formula & space group & method & photodetector bandwidth [GHz] & η × f_3dB [GHz] & J_sat [A/cm²] & quantum efficiency at a wavelength of 193 nm [%] \\
\hline
ZrMo2O8 & Pmn21 & a photodiode's simulation (drift-diffusion, with HSE06's gap and AMSET on r2SCAN's bands) & 1.41 & 1.41 & 132.2 & 100 \\